Calculated properties

H5K3Zn (I4/mcm, No. 140) / r2SCAN / highest phonon frequency: 1587 cm-1 / mean phonon frequency: 507 cm-1 / Debye temperature of the mean phonon frequency: 973 K / widest phonon gap: 708 cm-1 / zero point energy: 94.4 meV/atom / isochoric specific heat at 298 K: 0.792 J/(g K)
La2ZnTiO6 (P21/c) / r2SCAN / highest phonon frequency: 700 cm-1 / mean phonon frequency: 304 cm-1 / Debye temperature of the mean phonon frequency: 582 K / widest phonon gap: 54 cm-1 / zero point energy: 56.5 meV/atom / isochoric specific heat at 298 K: 0.418 J/(g K)
Ni2O8P2Sr (P-1, No. 2) / r2SCAN+U / highest phonon frequency: 1163 cm-1 / highest longitudinal phonon frequency at gamma: 1163 cm-1 / mean phonon frequency: 457 cm-1 / Debye temperature of the mean phonon frequency: 877 K / widest phonon gap: 247 cm-1 / zero point energy: 85.1 meV/atom
Ba2H3I (P-3m1) / r2SCAN / highest phonon frequency: 949 cm-1 / highest longitudinal phonon frequency at gamma: 949 cm-1 / mean phonon frequency: 398 cm-1 / Debye temperature of the mean phonon frequency: 764 K / widest phonon gap: 315 cm-1 / zero point energy: 74.0 meV/atom
Cd2HgMgS4 (I-42m, No. 121) / r2SCAN+rVV10 / highest phonon frequency: 375 cm-1 / highest longitudinal phonon frequency at gamma: 375 cm-1 / mean phonon frequency: 188 cm-1 / Debye temperature of the mean phonon frequency: 360 K / widest phonon gap: 40 cm-1 / zero point energy: 34.9 meV/atom
KPr(SeO4)2 (P21/c) / r2SCAN / highest phonon frequency: 979 cm-1 / highest longitudinal phonon frequency at gamma: 979 cm-1 / mean phonon frequency: 372 cm-1 / Debye temperature of the mean phonon frequency: 714 K / widest phonon gap: 259 cm-1 / zero point energy: 69.2 meV/atom
Sc3In3HfSe8 (R-3m) / r2SCAN+rVV10 (remark: may be too low, without LO-TO splitting) / highest phonon frequency: 291 cm-1
Pd2Ta (Immm, No. 71) / r2SCAN / highest phonon frequency: 219 cm-1 / mean phonon frequency: 139 cm-1 / Debye temperature of the mean phonon frequency: 267 K / widest phonon gap: 0 cm-1 / zero point energy: 25.9 meV/atom / isochoric specific heat at 298 K: 0.182 J/(g K)